First-principles data

Task: estimate the BEEF-vdW result for MoCu5 (Cmmm).
Answer: formation enthalpy 0.26 eV per atom

Q: What does r2SCAN meta-GGA give for Be4KAs3 (P4/mmm, tetragonal)?
A: The formation enthalpy is -0.36 eV per atom.

Task: estimate the DFT (PBEsol) result for CaNaAs (F-43m, cubic).
Answer: formation enthalpy -0.84 eV per atom

Task: estimate the DFT (PBEsol) result for CoRuTi2Sb2 (R3m, rhombohedral).
Answer: formation enthalpy -0.55 eV per atom